First-principles data

compound, case, functional, remark, energy relative to 0.875 rutile TiO2 + 0.125 rutile SnO2 [meV per formula unit]
rutile (100) TiO2/SnO2 SL, "alternating 7 and 1 cation planes, zero stress", PBEsol, not checked against measurements; the rutile cell can't hold a distortion that may lower it, 30.6